| compound | symmetry | case | method | net spin on all the C atoms [electrons] | net spin on all the H atoms [electrons] | net spin on all the Si atoms [electrons] |
|---|---|---|---|---|---|---|
| 4H-SiC | P63mc | vacancy of Si next to interstitial H, 4H polytype, charge -1, spin 1, on the hexagonal site of Si, about C3v symmetry | DD-PBE0 on HSE06 geometries | 1.86 | 0.04 | 0.10 |